{"formula": "SrTi2C2", "sg": "I4/mmm", "case": "on the lattice of SrMn2C2", "xc": "DFT (r2SCAN)", "avg. NN distance rNN [angstrom]": 2.249, "average distance from the Ti site to its 4 nearest neighbors [angstrom]": 2.070}